Calculations on interstitial Ga in InGaZnO4 (space group P2/m) (with its cations ordered, net spin 1 μB at charge +2 and 0 μB at charge +1, in a metastable form at charge +2) with r²SCAN (remark: one charge is never the lowest (negative U); the same atoms are lower as another defect; this method missed its lab check) yield a transition level above valence band (+2/+1) of 1.57 eV and a transition level below conduction band (+2/+1) of 0.22 eV.